Ag$_{2}$CuIn in Pmm2 | SevenNet-l3i5 (machine-learned potential) | Voigt–Reuss–Hill shear modulus: 14.46 GPa | isotropic Young's modulus in the Voigt–Reuss–Hill (VRH) scheme: 41.27 GPa
Mg3ZnO4 in Pm-3m | MACE-MPA-0 (machine-learned potential) | Voigt–Reuss–Hill shear modulus: 99.90 GPa | isotropic Young's modulus in the Voigt–Reuss–Hill (VRH) scheme: 247.1 GPa | elastic stiffness coefficient c$_{11}$: 257.6 GPa | elastic stiffness coefficient c$_{12}$: 106.0 GPa | elastic stiffness coefficient c$_{44}$: 120.1 GPa | Poisson's ratio ν$_{H}$ in the Hill approximation: 0.237